Computed values

Calculations on an O atom (in C2H3O2; bonded to C, and to Hf of the surface) of reacted acetic acid (split into C2H3O2 (on Hf) and H (on O)) on hydroxylated monoclinic HfO2(-111) slab carrying 2.3 terminal OH groups, 2.3 bridging OH groups and 2.3 H2O molecules per square nanometer of surface (coverage = 0.76/nm2) with r2SCAN ΔSCF on r2SCAN+rVV10 geometries (remark: its lab check passed, but had no case like this; other products may be lower) yield a core-level O 1s binding energy (from the vacuum level of the adsorbate-free surface, calibrated to one measured line) of 536.62 eV, a core-level O 1s binding-energy shift (relative to the substrate's own line) of 1.89 eV, an initial-state part of the O 1s shift (relative to the substrate's own line) of 0.82 eV and a final-state (screening) part of the O 1s shift (relative to the substrate's own line) of 1.07 eV.
Calculations on a surface O atom (bonded to 2 Ga and Zn, and to In of the adsorbate; 0.5 Å below the adsorbate-free surface's top heavy atom) beside the adsorbed product of the step O-H* + In(acac)3 → O-In(acac)2* + Hacac on amorphous InGaZnO4 with 6.9 OH per nm² (coverage 0.86 per nm²) with r2SCAN ΔSCF on r2SCAN+rVV10 geometries (remark: its lab check passed, but had no case like this; one small patch, and a learned potential made the glass; the surface is metastable, as it has a lower form; the product may have lower forms) yield a core-level O 1s binding energy (from the vacuum level of the adsorbate-free surface, calibrated to one measured line) of 535.43 eV, a core-level O 1s binding-energy shift (relative to the substrate's own line) of 0.89 eV, an initial-state part of the O 1s shift (relative to the substrate's own line) of 0.56 eV and a final-state (screening) part of the O 1s shift (relative to the substrate's own line) of 0.33 eV.
With r2SCAN ΔSCF on r2SCAN+rVV10 geometries, we obtain for a surface O atom (bonded to 3 Al, and to Zr of the adsorbate; 0.1 Å below the adsorbate-free surface's top heavy atom; O-Al 1.79 to 2.00 Å, O-adsorbate Zr 2.31 Å) beside intact adsorbed ZrCl4 on clean (0001) face of Al2O3 in the alpha phase (coverage = 0.73/nm2) (remark: its lab check passed, but had no case like this) a core-level O 1s binding energy (from the vacuum level of the adsorbate-free surface, calibrated to one measured line) of 536.13 eV, a core-level O 1s binding-energy shift (relative to the substrate's own line) of 0.79 eV, an initial-state part of the O 1s shift (relative to the substrate's own line) of 0.87 eV and a final-state (screening) part of the O 1s shift (relative to the substrate's own line) of -0.08 eV.
Calculations on an O atom (bonded to C; O-C 1.19 Å) of intact adsorbed dicobalt hexacarbonyl tert-butylacetylene on adsorbate-free Rh(111) (coverage = 1.01/nm2) with RPBE ΔSCF on r2SCAN+rVV10 geometries (remark: its lab check passed, but had no case like this; at best metastable, as a reacted form is lower) yield a core-level O 1s binding energy (from the Fermi level, calibrated to one measured line) of 531.22 eV.